Simulation summary

hexagonal MoNiCu (P-6m2), neutral antisite molybdenum on the copper sublattice, 36-atom supercell, elemental reference states | r²SCAN-L (remark: doubtful: it includes the strain energy of another functional's geometry) | formation enthalpy: 1.5 eV
monoclinic ZrNi₁₂ (C2/m), gold-on-nickel substitution (12-fold site), 1-in-24 replacement | DFT-PBEsol (remark: doubtful: it relaxed to a cell whose proportions differ from the given one's by over 8%) | substitution energy E_sub: 0.5 eV